compound	symmetry	system	theory	remark	γ$_{surf}$ [J/m^2]	measured
(11$\bar{2}$0) AsHfSbZr surface	P$\bar{3}$m1, #164	film 3.9 angstroms in thickness	GGA-PBEsol	-	1.20	-
(10$\bar{1}$0) Ge$_{2}$Mn$_{3}$SiZr$_{3}$ surface	P$\bar{6}$2m, #189	film 22.7 angstroms in thickness	GGA-PBEsol	-	2.32	-
ThPo2Br2	C2/m	(001) surface, 13.5 Å film	r²SCAN	doubtful: it includes the strain energy of another functional's geometry	0.07	-
Au4Cu	I4/m	(100) surface, 9.6 Å film	vdW-DF-cx	doubtful: it includes the strain energy of another functional's geometry	1.76	Cu0.2Au0.8 (alloy): mean surface energy 1.14 J/m² (1123 K)